DFT results

(10-10)-oriented hexagonal Nb3AlC2 surface in P63/mmc by r²SCAN -> work function Φ 3.95 eV
ThRhCd2 in Cmcm, (100) surface by r²SCAN -> work function Φ 3.51 eV
(21-30)-oriented hexagonal ZrAgZn surface in P63/mmc by r²SCAN -> work function Φ 4.57 eV
(100)-oriented MgCu2-type BaPt2 surface by r²SCAN -> work function Φ 2.84 eV
(11-1)-oriented monoclinic Ca4RhIn surface in C2/c by r²SCAN -> work function Φ 2.73 eV
(112)-oriented tetragonal MnPd4Au3 surface in I4/mmm by r²SCAN -> work function Φ 4.89 eV
(311)-oriented monoclinic Ti5O surface in C2/c by r²SCAN -> work function Φ 3.94 eV
(100)-oriented rock salt TiC surface in Fm-3m by r²SCAN -> work function Φ 4.61 eV; vs experimental value: work function = 3.8 eV ((100) face)